Relaxed structures from a DFT study of an O vacancy near the interface of monoclinic ZrO2(001) on amorphous SiO2

They can include metastable forms and reference structures, such as a clean host or a free molecule. Learned potentials proposed many of the starting structures, and made any amorphous part.

A periodic cell (O355Si78Zr100, charge +1, net moment 1 μB), relaxed in HSE06:
533
Lattice="11.6852 11.6515 0 -11.4247 11.6515 0 0 0 26.6745" pbc="T T T"
O 0.565 4.129 0.077
O -3.525 8.899 0.13
O 7.998 8.908 0.116
O -8.061 11.412 0.107
O 3.472 11.436 0.093
O -0.826 13.512 0.148
O 0.665 15.787 0.089
O 3.02 20.364 0.135
O -0.936 1.845 0.151
O 1.195 6.785 0.19
O 1.302 18.469 0.235
O -5.204 15.826 0.348
O 2.899 8.641 0.352
O 6.361 15.829 0.354
O 0.601 9.405 0.538
O -8.606 13.942 0.528
O 2.924 13.963 0.543
O 0.72 21.041 0.527
O -1.796 5.36 0.574
Zr 5.774 11.505 0.644
O 7.651 11.936 0.642
O -1.71 17.011 0.56
Zr -5.788 11.471 0.664
O -3.904 11.922 0.663
O -6.093 7.078 0.831
O 5.467 7.074 0.763
Zr 3.569 6.677 0.874
Zr -1.47 9.085 1.014
Zr 3.666 18.481 1.024
Zr -1.349 20.735 0.995
Zr 0.822 2.265 1.266
Zr -3.723 4.518 1.275
Zr 0.924 13.941 1.269
Zr -3.604 16.171 1.279
Zr -2.225 12.449 1.443
Zr 9.336 12.453 1.435
Zr -6.628 14.816 1.419
Zr 4.906 14.87 1.428
Zr 0.149 5.656 1.613
Zr -9.119 10.188 1.587
Zr 2.409 10.286 1.589
Zr 0.259 17.308 1.617
Zr -4.691 8.049 1.692
Zr 6.843 8.058 1.676
O 3.666 4.867 1.76
O -10.203 11.988 1.815
O 1.327 12.005 1.829
O -3.041 14.366 1.849
O 8.524 14.366 1.846
O 3.8 16.578 1.808
O -5.644 9.809 1.905
O 5.885 9.824 1.898
O -0.698 19.084 2.05
O -0.78 7.439 2.071
O 10.201 10.797 2.434
O -5.915 13.103 2.394
O 5.616 13.115 2.391
O -3.749 6.217 2.491
O -1.343 10.79 2.45
O -3.657 17.884 2.49
O 0.93 3.861 2.569
O -8.245 8.452 2.615
O 1.032 15.49 2.583
O -2.852 8.731 2.746
O 8.675 8.741 2.738
O -0.613 1.78 2.781
O 1.861 6.414 2.776
O -7.661 11.047 2.828
O -0.504 13.419 2.792
O 1.867 17.984 2.83
O 3.871 11.021 2.853
O -5.062 15.688 2.869
O 6.496 15.691 2.869
O -1.114 5.189 3.268
O 1.304 9.802 3.295
O -3.218 12.223 3.324
O 8.329 12.224 3.309
O -7.863 14.521 3.266
O 3.678 14.528 3.266
O -1.022 16.832 3.263
O 1.386 21.483 3.298
O 5.849 7.648 3.473
O -5.61 7.654 3.531
Zr 2.663 4.656 3.729
Zr -11.19 11.672 3.7
Zr 0.342 11.675 3.722
Zr -4.208 13.971 3.743
Zr 7.347 13.974 3.741
Zr 2.78 16.318 3.745
Zr -1.997 7.034 3.752
Zr -6.669 9.435 3.789
Zr 4.947 9.482 3.817
Zr -1.851 18.701 3.751
Zr -2.814 10.397 4.132
Zr 8.768 10.405 4.119
Zr -7.416 12.714 4.064
Zr 4.133 12.737 4.066
Zr -0.601 3.402 4.197
Zr -5.187 5.744 4.207
Zr 1.705 7.998 4.216
Zr -0.483 15.059 4.197
Zr -5.054 17.399 4.195
Zr 1.92 19.67 4.165
O -2.614 3.069 4.548
O 4.369 5.414 4.508
O -4.832 10.119 4.496
O 6.74 10.118 4.501
O -9.462 12.443 4.456
O 2.085 12.433 4.458
O 4.498 17.078 4.52
O -0.255 7.59 4.65
O -2.49 14.717 4.555
O -0.1 19.27 4.605
O 1.314 3.684 5.13
O 3.619 8.364 5.07
O -0.926 10.651 5.086
O 10.63 10.667 5.073
O -5.523 12.999 5.069
O 6.028 13.003 5.065
O 1.432 15.327 5.142
O -3.16 17.653 5.146
O -3.283 5.992 5.151
O -7.89 8.333 5.197
O -0.293 1.491 5.383
O 2.093 6.125 5.438
O -2.52 8.454 5.418
O -7.114 10.811 5.392
O 4.462 10.823 5.413
O -0.169 13.129 5.384
O -4.751 15.473 5.431
O 6.81 15.463 5.436
O 2.23 17.776 5.447
O -2.376 20.113 5.408
O 8.357 11.425 5.945
O -7.802 13.729 5.939
O 3.747 13.732 5.936
O 1.504 20.71 5.949
O -0.975 4.435 5.997
O 1.351 9.045 5.988
O -3.202 11.406 5.961
O -0.85 16.091 5.995
O -5.555 6.655 6.089
O 5.992 6.695 6.051
Zr 1.613 1.751 6.338
Zr -5.212 11.049 6.346
Zr 1.736 13.407 6.341
Zr -3.004 4.091 6.404
Zr 3.964 6.399 6.409
Zr -0.643 8.687 6.43
Zr 6.359 11.068 6.365
Zr -2.876 15.744 6.402
Zr 4.09 18.063 6.428
Zr -0.475 20.338 6.395
Zr 10.115 12.082 6.747
Zr -6.067 14.429 6.75
Zr 0.773 5.109 6.833
Zr -3.806 7.407 6.834
Zr -8.42 9.739 6.787
Zr 3.126 9.751 6.765
Zr -1.449 12.079 6.757
Zr 5.486 14.437 6.755
Zr 0.908 16.762 6.829
Zr -3.664 19.067 6.825
O -4.77 9.202 7.149
O 6.796 9.214 7.143
O -9.385 11.544 7.083
O 2.17 11.544 7.084
O 4.419 4.59 7.181
O -2.369 13.917 7.184
O 9.19 13.92 7.188
O 4.542 16.232 7.189
O -0.138 6.915 7.299
O -0.005 18.568 7.282
O 1.651 3.398 7.749
O 4.022 8.046 7.742
O -0.606 10.374 7.691
O -5.184 12.723 7.691
O 6.374 12.728 7.694
O -0.472 22.027 7.673
O -2.927 5.715 7.813
O -7.531 8.034 7.806
O 1.781 15.046 7.755
O -2.8 17.37 7.805
O 0.118 1.294 7.999
O -6.715 10.601 7.978
O 4.841 10.605 7.981
O 0.249 12.944 8.002
O -4.334 15.305 8.038
O 7.222 15.303 8.043
O 2.483 5.964 8.074
O -2.115 8.257 8.089
O 2.609 17.612 8.08
O -1.983 19.906 8.079
O 2.036 9.393 8.545
O 9.004 11.738 8.547
O 2.146 21.033 8.54
O -2.546 11.742 8.56
O -7.122 14.115 8.571
O 4.432 14.11 8.576
O -0.324 4.747 8.666
O -4.846 7.095 8.729
O 6.697 7.093 8.703
O -0.194 16.401 8.662
Zr -10.451 11.21 8.931
Zr 1.106 11.213 8.941
Zr 3.347 4.251 9.025
Zr -5.837 8.886 8.998
Zr 5.715 8.889 8.985
Zr 8.113 13.55 8.96
Zr -3.447 13.551 8.958
Zr 3.48 15.902 9.029
Zr -1.241 6.57 9.139
Zr -1.109 18.226 9.128
Zr -6.692 12.267 9.322
Zr 4.862 12.267 9.328
Zr 0.155 2.925 9.423
Zr -2.107 9.93 9.406
Zr 9.447 9.927 9.389
Zr 0.285 14.582 9.426
Zr -4.399 5.258 9.485
Zr 2.502 7.63 9.482
Zr -4.271 16.913 9.476
Zr 2.64 19.278 9.494
O -8.696 11.908 9.706
O 2.857 11.913 9.712
O -4.097 9.605 9.784
O 7.453 9.601 9.775
O -1.839 2.443 9.938
O -1.71 14.1 9.932
O -6.282 16.582 9.909
O 5.275 16.584 9.916
O 0.537 7.163 9.972
O 0.666 18.816 9.966
O -0.223 10.232 10.243
O -0.099 21.883 10.23
O 2.021 3.214 10.345
O -4.798 12.514 10.291
O 6.756 12.515 10.292
O -7.114 7.813 10.43
O 4.43 7.814 10.398
O 2.153 14.866 10.353
O -2.411 17.076 10.441
O -2.539 5.423 10.452
O 0.476 0.995 10.606
O -6.36 10.31 10.566
O 5.193 10.308 10.563
O 0.607 12.649 10.616
O -4.023 14.973 10.576
O 7.535 14.971 10.583
O 2.865 5.64 10.675
O 2.996 17.293 10.678
O -1.771 7.968 10.795
O -1.643 19.618 10.787
O 2.117 8.916 11.145
O -7.078 13.293 11.101
O 4.477 13.288 11.111
O 2.251 20.572 11.144
O -2.52 11.045 11.189
O 9.032 11.045 11.177
O -0.223 3.909 11.3
O -0.094 15.564 11.299
O -4.805 6.188 11.587
Zr -9.089 12.867 11.583
Zr 2.466 12.87 11.592
Zr -2.143 15.311 11.645
O -4.678 17.845 11.569
Zr -2.27 3.657 11.654
Zr 4.746 5.966 11.675
Zr -4.435 10.542 11.669
Zr 7.118 10.541 11.662
Zr 4.878 17.622 11.684
Zr 0.114 8.318 11.773
Zr -5.254 13.874 11.831
Zr 6.302 13.874 11.835
Zr 0.242 19.97 11.764
Zr -7.684 9.545 11.937
Zr 3.868 9.546 11.929
Zr -0.723 11.631 11.898
Zr 10.828 11.631 11.885
Zr 1.564 4.632 12.077
Zr 1.696 16.285 12.081
O -3.959 8.837 12.437
O 7.594 8.838 12.429
O -8.509 11.234 12.371
O 3.038 11.229 12.372
Zr -3.08 7.101 12.474
O -6.39 15.53 12.543
O 5.164 15.527 12.543
Zr -2.951 18.753 12.46
O 1.476 6.933 12.615
O 1.603 18.587 12.61
O -0.48 9.913 12.745
O -0.349 21.566 12.732
O 2.567 2.917 12.898
O -4.181 12.344 12.928
O 7.375 12.341 12.927
O -1.737 13.303 12.883
O 9.818 13.301 12.879
O 2.698 14.569 12.91
O -7.542 7.782 13.042
O 4.019 7.773 13.023
O -6.061 10.614 13.136
O 5.49 10.614 13.13
O -3.755 14.745 13.085
O 7.799 14.741 13.092
O -1.997 16.63 13.147
O -2.122 4.97 13.161
O -0.986 7.109 13.244
O -10.742 12.272 13.216
O 0.806 12.267 13.235
O -0.859 18.767 13.241
O 3.309 5.448 13.312
O 3.435 17.107 13.315
Si 2.737 6.94 13.621
O -6.63 13.26 13.639
Si -7.398 14.77 13.59
Si 4.161 14.77 13.597
Si 2.859 18.597 13.626
O 0.475 4.826 13.682
O 4.921 13.257 13.652
Si -3.14 13.374 13.703
Si 8.417 13.368 13.703
O 0.599 16.482 13.681
Si -0.879 5.621 13.997
Si -0.757 17.276 13.989
O 1.593 9.877 14.313
Si -6.376 11.717 14.278
Si 5.179 11.709 14.28
O 1.718 21.534 14.307
O -3.263 18.659 14.441
O -3.383 7.008 14.455
Si -10.736 11.344 14.529
Si 0.819 11.335 14.545
O 2.327 7.462 15.098
O 10.87 11.069 15.115
O -7.632 11.171 15.09
O 3.93 11.155 15.098
O -7.488 15.199 15.099
O 4.093 15.232 15.096
O 2.435 19.119 15.1
O -0.676 11.052 15.151
O 8.334 13.34 15.325
O -3.227 13.352 15.325
O -5.29 11.916 15.441
O 6.272 11.904 15.439
O -1.023 5.413 15.598
Si 1.644 8.851 15.583
O -0.916 17.06 15.588
Si 1.766 20.516 15.584
O -2.473 9.144 15.7
O 9.081 9.152 15.665
O -9.928 12.009 15.785
O 1.637 12.003 15.793
Si -3.215 7.7 15.89
Si -3.091 19.364 15.869
O 0.11 8.696 16.047
Si -1.078 9.813 16.128
O 0.234 20.382 16.061
Si -0.962 21.492 16.103
Si -8.633 11.198 16.339
Si 2.928 11.185 16.346
Si -4.531 13.046 16.294
Si 7.03 13.034 16.293
O -4.669 7.883 16.545
O 6.881 7.915 16.52
O -5.426 14.396 16.522
O 6.135 14.382 16.521
Si -6.822 15.243 16.556
Si 4.747 15.238 16.56
O 2.517 9.645 16.704
O -9.036 9.656 16.698
O 4.737 5.166 16.876
O 4.907 16.8 16.919
O -2.281 18.561 17.049
Si -1.168 5.86 17.145
O -2.403 6.894 17.065
Si -1.054 17.517 17.132
O -7.916 14.599 17.543
O 3.634 14.581 17.517
O 0.195 6.576 17.641
O -1.163 10.353 17.631
O 10.342 10.421 17.588
O 3.559 11.933 17.615
O -8.001 11.95 17.604
O 0.319 18.224 17.613
O -6.9 7.732 17.724
O 4.66 7.734 17.729
O -4.198 12.406 17.74
O 7.36 12.397 17.739
Si -5.398 8.355 17.888
Si 6.163 8.354 17.881
Si 4.234 6.191 18.031
O -5.163 9.945 17.966
O 6.382 9.943 17.997
Si 4.367 17.842 18.042
O -1.404 4.687 18.28
O 2.658 6.101 18.297
O -1.292 16.352 18.276
O 2.784 17.733 18.255
Si -8.337 13.317 18.412
Si 3.217 13.311 18.404
O 1.519 1.67 18.76
Si -4.459 11.16 18.773
Si 7.093 11.165 18.785
O 1.649 13.314 18.753
Si 1.202 6.437 18.89
Si 1.334 18.08 18.856
Si -1.397 10.689 19.179
Si 10.148 10.707 19.151
O 5.04 5.69 19.335
O -4.856 7.75 19.304
O 6.733 7.714 19.271
O -3.005 10.8 19.417
O 8.546 10.806 19.429
O 5.136 17.38 19.383
O -0.615 12.056 19.52
O 10.94 12.061 19.521
O 1.253 7.8 19.738
O -7.409 13.361 19.716
O 4.145 13.377 19.707
O 1.402 19.447 19.694
Si -0.738 4.4 19.764
O 0.639 5.252 19.837
Si -0.609 16.055 19.751
O 0.772 16.902 19.811
Si 0.401 1.469 19.917
O -5.538 11.482 19.932
O 6.024 11.509 19.945
Si 0.529 13.122 19.909
O -0.254 14.516 20.042
O -0.594 21.168 20.019
O -0.378 2.864 20.067
Si 6.214 6.45 20.127
O -0.728 9.531 20.104
Si -5.369 6.487 20.169
O -4.131 5.496 20.413
O -3.983 17.103 20.386
O -9.721 10.194 20.518
O 1.839 10.201 20.549
Si 0.722 9.017 20.628
Si 0.846 20.662 20.571
Si -6.572 12.43 20.724
Si 4.983 12.458 20.726
O -1.717 4.838 20.981
O -1.568 16.492 20.985
O -10.225 12.63 21.263
O 1.327 12.645 21.261
Si -3.175 5.015 21.619
O 5.543 6.848 21.558
O -6.025 6.878 21.609
Si -9.326 11.313 21.635
Si 2.236 11.338 21.647
O -7.721 11.63 21.583
O 3.837 11.658 21.587
O -5.582 13.38 21.566
O 5.956 13.421 21.569
Si -3.036 16.646 21.609
O -6.113 15.877 22.071
O 5.395 15.91 22.1
O 0.683 20.228 22.129
O 0.609 8.586 22.195
O -3.617 15.222 22.198
O 7.907 15.255 22.208
Si -5.125 14.647 22.428
Si 6.398 14.686 22.441
Si 5.106 5.728 22.637
Si 5.226 17.41 22.693
O -3.179 6.179 22.775
O -3.08 17.82 22.753
O 3.589 5.811 23.131
O -9.791 10.685 23.081
O 1.792 10.729 23.107
O 3.735 17.537 23.243
Si 0.848 9.453 23.54
Si 0.914 21.076 23.485
O -5.381 17.562 23.944
O -5.474 5.892 23.971
O -5.329 14.116 23.957
O 6.201 14.152 23.968
Si -3.957 18.29 24.049
Si -4.061 6.633 24.072
O -0.578 9.921 24.119
O -0.507 21.575 24.054
O -4.305 8.208 24.322
O 7.229 8.215 24.303
O 1.712 4.673 24.401
O -1.196 12.357 24.446
O 10.354 12.357 24.442
O -0.233 3 24.52
O -0.087 14.665 24.516
O 1.858 16.367 24.459
Si 3.232 5.134 24.558
O -3.118 10.447 24.567
O 8.401 10.467 24.556
O 1.49 8.569 24.745
O -7.859 13.067 24.667
O 3.675 13.124 24.67
Si 3.37 16.859 24.673
O 1.494 20.143 24.674
O -0.735 5.535 24.85
Si -1.61 10.855 24.91
Si 9.917 10.855 24.886
O -0.62 17.189 24.852
Si -6.581 14.066 24.955
Si 4.958 14.113 24.976
O -7.257 15.527 24.966
O 4.301 15.577 25.045
Si 0.341 4.378 25.144
Si 0.471 16.048 25.152
Si -0.354 1.618 25.302
Si 7.382 9.469 25.336
Si -0.231 13.288 25.302
O -3.301 6.067 25.396
Si -4.146 9.461 25.351
O -3.197 17.717 25.366
O 3.471 6.199 25.709
O -10.272 12.732 25.744
O -5.475 10.267 25.763
O 6.052 10.277 25.753
O 1.27 12.743 25.753
O 3.583 17.887 25.847
Si -1.76 6.255 25.867
Si -1.661 17.904 25.855
O -1.312 7.764 26.115
Si -8.637 12.737 26.055
Si 2.903 12.775 26.053
O -1.222 19.418 26.098
Si 1.419 8.301 26.335
Si 1.524 19.95 26.274
O -6.151 13.486 26.426
O 5.384 13.504 26.437
O 10.045 10.847 26.508
O -1.498 10.857 26.533
